Simulation summary

Calculations on a neutral N vacancy in Li6HfZr2N6 (P-31m) with r2SCAN with the RPA's correction yield a formation energy of a neutral N vacancy including the random phase approximation correction of 4.48 eV. With r2SCAN with the RPA's correction, we obtain for a neutral nitrogen vacancy (V_N) in antiperovskite Mg₃AsN (Pm3̄m) a formation energy of a neutral N vacancy including the random phase approximation correction of 4.38 eV. With r2SCAN with the RPA's correction, we obtain for a neutral nitrogen vacancy (V_N) in TiMoN₂ (P6₃/mmc) a formation energy of a neutral N vacancy including the random phase approximation correction of 0.61 eV. Calculations on a neutral nitrogen vacancy (V_N) in Y₃Co₂B₂N₃ (I4/mmm) with r2SCAN with the RPA's correction yield a formation energy of a neutral N vacancy including the random phase approximation correction of 3.25 eV. Calculations on a neutral nitrogen vacancy (V_N) in ZrRe₃N₆ (P6₃/mcm) with r2SCAN with the RPA's correction yield a formation energy of a neutral N vacancy including the random phase approximation correction of -0.15 eV. With r2SCAN with the RPA's correction, we obtain for a neutral nitrogen vacancy (V_N) in Be₄ThN₄ (Cmmm) a formation energy of a neutral N vacancy including the random phase approximation correction of 3.64 eV. Calculations on a neutral N vacancy in CuHf2N3 (R-3m) with r2SCAN with the RPA's correction yield a formation energy of a neutral N vacancy including the random phase approximation correction of 3.70 eV.